crystal & space group & case & theory & density of states N(E) averaged over approximately EF ± 0.2 eV [states/eV per atom] \\
\hline
IrIn2O6 & Pnnm, #58 & (001) surface plane, t_film = 8.7 Å & HSE & 0.196 \\